DFT results

PET-OMat-S (machine-learned potential) predicts that AuCuSn3 [#2] has a volume of 22.2 Å³ per atom.